- K3IBrCl (space group P2_1/m): r²SCAN + spin-orbit coupling magnitude of the valence-band spin splitting 0.00 meV, k-linear spin-splitting coefficient of the valence band 0.00 eV Å, spin-splitting energy ΔE (CB) 0.00 meV, conduction band spin splitting parameter αc 0.00 eV Å
- PdCaO3 (space group R-3): r²SCAN + spin-orbit coupling magnitude of the valence-band spin splitting 0.00 meV, k-linear spin-splitting coefficient of the valence band 0.00 eV Å, spin-splitting energy ΔE (CB) 0.00 meV, conduction band spin splitting parameter αc 0.00 eV Å
- YSrBr5 (space group P2_1/m): r²SCAN + spin-orbit coupling magnitude of the valence-band spin splitting 0.00 meV, k-linear spin-splitting coefficient of the valence band 0.00 eV Å, spin-splitting energy ΔE (CB) 0.00 meV, conduction band spin splitting parameter αc 0.00 eV Å
- Nb3Mg5La7BaO24 (space group Cm): r²SCAN + spin-orbit coupling magnitude of the valence-band spin splitting 0.00 meV, spin-splitting energy ΔE (CB) 0.00 meV
- SnGaI2Cl (space group Cmcm): r²SCAN + spin-orbit coupling magnitude of the valence-band spin splitting 0.00 meV, k-linear spin-splitting coefficient of the valence band 0.00 eV Å, spin-splitting energy ΔE (CB) 0.00 meV, conduction band spin splitting parameter αc 0.00 eV Å
- AuOF (space group R-3): r²SCAN + spin-orbit coupling magnitude of the valence-band spin splitting 0.00 meV, k-linear spin-splitting coefficient of the valence band 0.00 eV Å, spin-splitting energy ΔE (CB) 0.00 meV, conduction band spin splitting parameter αc 0.00 eV Å
- Cd3NaRbO4 (space group Cm): r²SCAN + spin-orbit coupling magnitude of the valence-band spin splitting 0.00 meV, k-linear spin-splitting coefficient of the valence band 0.07 eV Å, spin-splitting energy ΔE (CB) 0.00 meV
- Si19Te8 (space group R3c): r²SCAN + spin-orbit coupling magnitude of the valence-band spin splitting 15 meV, k-linear spin-splitting coefficient of the valence band 0.20 eV Å, spin-splitting energy ΔE (CB) 0.00 meV, conduction band spin splitting parameter αc 0.12 eV Å
- Na2Li2PtO4 (space group C2/m): r²SCAN + spin-orbit coupling magnitude of the valence-band spin splitting 0.00 meV, k-linear spin-splitting coefficient of the valence band 0.00 eV Å, spin-splitting energy ΔE (CB) 0.00 meV, conduction band spin splitting parameter αc 0.00 eV Å
- potassium tetraiodopalladate (K2PdI4) (space group I4/mmm): r²SCAN + spin-orbit coupling magnitude of the valence-band spin splitting 0.00 meV, k-linear spin-splitting coefficient of the valence band 0.00 eV Å, spin-splitting energy ΔE (CB) 0.00 meV, conduction band spin splitting parameter αc 0.00 eV Å
- C20H36NiS8 (space group P-1): r²SCAN + spin-orbit coupling magnitude of the valence-band spin splitting 0.00 meV, k-linear spin-splitting coefficient of the valence band 0.00 eV Å, spin-splitting energy ΔE (CB) 0.00 meV, conduction band spin splitting parameter αc 0.00 eV Å
- SrTiP2O8 (space group C2/c): r²SCAN + spin-orbit coupling magnitude of the valence-band spin splitting 0.00 meV, k-linear spin-splitting coefficient of the valence band 0.00 eV Å, spin-splitting energy ΔE (CB) 0.00 meV, conduction band spin splitting parameter αc 0.00 eV Å